Simulation summary

Formula, Case, Method, Remark, Initial-state O 1s core-level binding energy shift relative to the O average in the defect-free film [eV], "O 1s binding energy shift in the initial-state approximation, relative to the same atom without the defect [eV]"
low-density a-InGaZnO4 (ρ = 5.24 g/cm³), "O atom (bonded to 1 In, 1 Ga and 2 Zn; 3.87 Å from the defect) at interstitial H (charge +1; as a hydroxyl; nearest metals Zn at 2.7 Å, Zn at 2.7 Å, Zn at 2.7 Å, Zn at 3.5 Å and In at 3.8 Å)", r2SCAN meta-GGA, "not checked against measurements; a learned potential made the glass; without the cell's charged background, about 0.2 eV higher per unit of positive charge; with the core hole its sign may differ", 0.49, 0.08